DFT results

Within PBE0-D3(BJ)//ωB97X-D3(BJ), electron-impact ion-pair formation from gas-phase WH2 giving WH⁺ and H⁻ (remark: not checked against measurements) is found to have a thermochemical threshold at 0 K of 10.29 eV.
Within CCSD(T)//ωB97X-D3(BJ), the gas-phase dissociative ionization e⁻ + Ti(NMe2)(OH)2 → Ti(NMe2)(OH)⁺ + OH + 2 e⁻ (remark: not checked against measurements) is found to have a thermochemical threshold at 0 K of 11.61 eV.
Within CCSD(T)//ωB97X-D3(BJ), the gas-phase dissociative electron attachment e⁻ + SnMe3(NH2) → SnMe3 + NH2⁻ (remark: not checked against measurements) is found to have a thermochemical threshold at 0 K of 2.63 eV.
Within ωB97M-V//ωB97X-D3(BJ), the gas-phase ion-pair formation e⁻ + ZrOCl → ZrCl⁺ + O⁻ + e⁻ (remark: not checked against measurements) is found to have a thermochemical threshold at 0 K of 12.83 eV.
Within ωB97M-V//ωB97X-D3(BJ), the dipolar dissociation (DD) channel e⁻ + Al(O2CH)2 → [O2CH]⁻ + [Al(O2CH)]⁺ + e⁻ (gas phase) (remark: not checked against measurements) is found to have a thermochemical threshold at 0 K of 8.58 eV.
the TeCl⁻ + SH channel of dissociative attachment to TeCl(SH) in the gas phase was studied in ωB97M-V//ωB97X-D3(BJ) (remark: not checked against measurements), where its thermochemical threshold at 0 K equals -0.12 eV.
the gas-phase dissociative electron attachment e⁻ + WF6(SMe2) → WF6⁻ + Me2S was studied in r²SCAN-D4//ωB97X-D3(BJ) (remark: not checked against measurements), where its thermochemical threshold at 0 K equals -2.45 eV.
Within r²SCAN-D4//ωB97X-D3(BJ), the gas-phase dissociative electron attachment e⁻ + nPrOH → CH2CH2OH⁻ + CH3 (parent molecule: 1-propanol) (remark: not checked against measurements) is found to have a thermochemical threshold at 0 K of 2.96 eV.
Within B2GP-PLYP-D3(BJ)//ωB97X-D3(BJ), the SnH3⁻ + SH channel of dissociative attachment to SnH3(SH) in the gas phase (remark: not checked against measurements) is found to have a thermochemical threshold at 0 K of 1.26 eV.
the dissociative (e,2e) ionization of gas-phase NbO(OH) to OH⁺ and neutral NbO was studied in B2GP-PLYP-D3(BJ)//ωB97X-D3(BJ) (remark: not checked against measurements), where its thermochemical threshold at 0 K equals 17.61 eV.
the reaction SiCl(g) + e⁻ → Si⁺(g) + Cl⁻(g) + e⁻ was studied in B2GP-PLYP-D3(BJ)//ωB97X-D3(BJ) (remark: not checked against measurements), where its thermochemical threshold at 0 K equals 8.82 eV.
the gas-phase dissociative ionization e⁻ + ZrF3Cl → ZrF3 + Cl⁺ + 2 e⁻ was studied in ωB97M-V//ωB97X-D3(BJ) (remark: not checked against measurements), where its thermochemical threshold at 0 K equals 18.07 eV.